Computed values

a-In–Ga–Zn–O with cation ratio In:Ga:Zn = 1:2:1, O atom (bonded to 1 In, 1 Ga and 1 Zn; 3.54 Å from the defect) at an O vacancy (charge +2; the missing O was bonded to 2 Ga and 1 Zn; nearest metals Zn at 2.1 Å, Ga at 2.3 Å, Ga at 2.9 Å, Ga at 3.0 Å and Zn at 3.7 Å) by HSE06 on r²SCAN geometries (remark: such values missed their lab check; a learned potential made the glass) → quadrupole coupling C_Q of ¹⁷O 5.57 MHz
a-In–Ga–Zn–O with cation ratio In:Ga:Zn = 10:1:1, O atom (bonded to 2 In and 1 Ga; 3.21 Å from the defect) at an O vacancy with one H 2.3 Å away (charge -1; as H on metal; the missing O was bonded to 3 In; the metals nearest to the vacant site are In at 1.5 Å, In at 1.9 Å, In at 2.3 Å, In at 3.1 Å and In at 3.5 Å) by LAK on r²SCAN geometries (remark: such values missed their lab check; a learned potential made the glass; it may ionize in a larger cell; metals trap two of the electrons, and in HSE06 such forms are almost never as stable as charge +1) → quadrupole coupling C_Q of ¹⁷O 4.11 MHz
non-crystalline Ga-Zn oxide of metal composition Ga:Zn = 5:1, O atom (bonded to 3 Ga at 1.84 to 1.99 Å) (the lower in coupling of 2 such), quenched structure 5, no defects by LAK on r²SCAN geometries (remark: such values missed their lab check; a learned potential made the glass) → quadrupole coupling C_Q of ¹⁷O 3.59 MHz
non-crystalline In-Ga oxide of metal composition In:Ga = 2:1, O atom (bonded to 3 Ga; 3.73 Å from the defect) at interstitial H (charge +1; as a hydroxyl; nearest metals Ga at 2.4 Å, In at 2.6 Å, Ga at 2.7 Å, In at 2.7 Å and Ga at 2.8 Å) by LAK on r²SCAN geometries (remark: such values missed their lab check; a learned potential made the glass) → quadrupole coupling C_Q of ¹⁷O 5.32 MHz